DFT results

[DD-PBE0 on HSE06 geometries] sapphire (aluminum(III) oxide), Mg at the Al position complexed with F at the O position, charge +1, spin 1/2, about C1 symmetry (remark: HSE06, which gave the structure, may spread the hole too far): total aluminum spin population = -0.02 electrons, total fluorine spin population = 0.00 electrons, total magnesium spin population = 0.01 electrons, total oxygen spin population = 1.01 electrons
[LAK with a full core hole on r2SCAN geometries] low-density a-InGaZnO4 (ρ = 5.53 g/cm³), O atom (of a hydroxyl; neighbours In at 2.13 Å (which has 6 O), In at 2.13 Å (5 O); H at 0.972 Å; 0.97 Å from the defect) at interstitial H (charge +1; as a hydroxyl; nearest metals In at 2.6 Å, In at 2.7 Å, Zn at 2.8 Å, Zn at 3.0 Å and In at 3.1 Å) (remark: such values missed their lab check; a learned potential made the glass): defect-induced shift of the same atom's O K-edge onset = 2.28 eV, ΔE_centroid (O K-edge XAS, relative to the same atom without the defect) = 0.91 eV